Calculated properties

## ordered Rb0.5Na0.5Mg0.5Zn0.5As (#25)
PBEsol results
energy of mixing from RbNaMg2As2 and RbNaZn2As2 in the P4mm structure: -6.148 meV/atom